| formula | symmetry | system | functional | remark | result |
|---|---|---|---|---|---|
| Sn2WMoS8 | Pmm2 | -3% biaxial strain in the (100) plane | rVV10 | - | electronic DOS in a window of about ±0.4 eV centered on the Fermi energy 0.350 states/eV per atom; E_strain 10.82 meV atom⁻¹; ⟨σ∥⟩ (tension positive) -2.997 GPa |
| WTaS4 | P-6m2 | +3% biaxial strain in (0001), no Poisson relaxation | r2SCAN+D3(BJ) | - | average nearest-neighbour interatomic distance 2.460 Å; minimum first-shell distance around S 2.447 Å; maximum distance from S to its first-shell neighbors 2.473 Å |
| PbMgGe2N4 | Cm | - | DFT (PBEsol) | - | ρ 6.505 g/cc; average nearest-neighbour interatomic distance 1.926 Å; lattice constant a 9.134 Å; unit-cell edge length b 5.604 Å; unit-cell parameter c 5.197 Å; conventional-cell β 123.8 ° |
| WTiO5 | Amm2 | applied [100]–[010] shear of +6.75% | DFT (PBEsol) | - | average nearest-neighbour interatomic distance 1.884 Å; minimum first-shell distance around W 1.815 Å; maximum distance from W to its first-shell neighbors 2.000 Å |
| Nb2LiNaO6 | R3 | - | DFT (PBE) | - | calculated Eg (direct) 3.270 eV |
| InAl5N6 | C2/m | - | PW91 | doubtful: it includes the strain energy of another functional's geometry | heat of formation -0.89 eV per atom |
| VTiCrN3 | P3m1 | - | DFT (PBEsol) | doubtful: this method may have relaxed the cell to another structure than the given one | electronic DOS in a window of about ±0.4 eV centered on the Fermi energy 0.885 states/eV per atom |
| Zn5MgO6 | P3m1 | +2% biaxial strain in (0001), no Poisson relaxation | rigid-ion Morse (force field) | - | E_strain 9.372 meV atom⁻¹; ⟨σ∥⟩ (tension positive) 6.109 GPa |